formula	symmetry	case	theory	result
cubic CsRbV₂N₄	F4̄3m, no. 216	-	MACE-MPA-0 (machine-learned potential)	bulk modulus 107 GPa
Ce2S3	-	(001) film, about 8 Å thick, with Se for the outermost S	DFT-PBEsol	work function 3.78 eV